LaY3Ni4 (space group Cm) | MACE-MPA-0 (machine-learned potential) | polycrystalline shear wave velocity: 1.887 km/s | θD from elastic constants: 229.4 K
Mg2Sb2O7 (space group C2/m) | HSE06 | polycrystalline shear wave velocity: 2.891 km/s | θD from elastic constants: 402.8 K
Mg4Zn2GeO8 (space group I4/mmm) | MACE-MPA-0 (machine-learned potential) | polycrystalline shear wave velocity: 4.162 km/s | θD from elastic constants: 630.2 K
Sc6As3TeSe2 (space group C2/m) | PET-MAD-S 1.6 (machine-learned potential) | polycrystalline shear wave velocity: 3.138 km/s | θD from elastic constants: 373.4 K
Ga4AlBN6 (space group R3) | PBEsol | polycrystalline shear wave velocity: 4.775 km/s | θD from elastic constants: 729.0 K
Na3TaSe2S2 (space group Fmm2) | PBEsol | polycrystalline shear wave velocity: 1.191 km/s | θD from elastic constants: 129.5 K
Sc2In3AlN6 (space group C2/m) | PBEsol | polycrystalline shear wave velocity: 4.176 km/s | θD from elastic constants: 613.5 K
MgGeO3 (space group C2/m) | PBEsol | polycrystalline shear wave velocity: 3.973 km/s | θD from elastic constants: 593.1 K; vs measured: MgGeO3 (ilmenite structure, R-3): transverse speed of sound 4.21 km/s (polycrystal)